Simulation summary

| crystal | case | functional | remark | isotropic part of the 183W hyperfine tensor at the atom with the largest spin, charge state -2 [MHz] |
|---|---|---|---|---|
| near-interface W_Hf in an a-HfO₂/a-SiO₂ stack | distance to interface 2 = 0.3 Å, in a-HfO₂, O coordination number 7 | hybrid DFT (HSE06) | one site in one model; this method missed its lab check | -8.3 |